First-principles data

formula  symmetry  functional  remark  energy of mixing from WMo and AlMo in the P2/m structure [meV/atom]
monoclinic AlW<sub>2</sub>Mo<sub>3</sub>  Pm, no. 6  revTPSS  doubtful: it includes the strain energy of another functional's geometry  -2.889